{"compound": "CsCd4As3", "space_group": "P4/mmm", "system": "(101) surface, ending in half a plane of Cs over Cd, from the bulk band edges", "method": "HSE", "ionisation energy [eV]": 3.6}
{"compound": "Ca₂Ti₇O₁₆(0001) slab", "space_group": "R3̄, #148", "system": "outermost layer 3 O, subsurface 3 Ti, from the bulk band edges", "method": "HSE", "ionisation energy [eV]": 8.2}
{"compound": "potassium amide(111) slab", "space_group": "P2₁/m, #11", "system": "outermost layer H, subsurface N, from the bulk band edges", "method": "r²SCAN+rVV10", "ionisation energy [eV]": 3.3}
{"compound": "Ba₃Ga₁₀GeO₂₀(110) slab", "space_group": "C2/m, #12", "system": "outermost layer O, subsurface BaGa₂O₂, from the bulk band edges", "method": "r²SCAN", "ionisation energy [eV]": 6.2}
{"compound": "Sr₂CoSi₂O₇(110) slab", "space_group": "P4̄2₁m, #113", "system": "outermost layer SiO, subsurface 2 O, from the bulk band edges", "method": "r²SCAN+U", "ionisation energy [eV]": 5.6}
{"compound": "La2W2O9", "space_group": "P-1", "system": "(001) surface, ending in O over O and O, from the bulk band edges", "method": "r²SCAN", "ionisation energy [eV]": 7.4}
{"compound": "C₁₂H₁₂HoNaO₁₂(110) slab", "space_group": "C222₁, #20", "system": "outermost layer 2 H (out of H₂O), subsurface O (out of H₂O) and H, from the bulk band edges", "method": "HSE", "remark": "4f levels left out", "ionisation energy [eV]": 7.0}
{"compound": "DySI(013) slab", "space_group": "Pmmn, #59", "system": "outermost layer I, subsurface S and Dy, from the bulk band edges", "method": "r²SCAN+rVV10", "remark": "4f levels left out", "ionisation energy [eV]": 6.7}
{"compound": "LaInF₆(100) slab", "space_group": "Fm3̄m, #225", "system": "outermost layer F, subsurface LaInF₄, from the bulk band edges", "method": "r²SCAN", "ionisation energy [eV]": 10.8}
{"compound": "Sr₇Zr(BO₃)₆(314̄2) slab", "space_group": "R3̄, #148", "system": "outermost layer 2 O, subsurface O, from the bulk band edges", "method": "r²SCAN", "ionisation energy [eV]": 5.8}
{"compound": "Pd3(AsO4)2", "space_group": "P-1", "system": "(011) surface, ending in Pd over 2 O, from the bulk band edges", "method": "r²SCAN", "ionisation energy [eV]": 6.7}
{"compound": "lanthanum sulfate(201̄) slab", "space_group": "C2/c, #15", "system": "outermost layer a half layer of O, subsurface O, La, O, O, S, O, SO₂, O, S, O, O, La, O, 2 O and O, from the bulk band edges", "method": "r²SCAN", "ionisation energy [eV]": 8.1}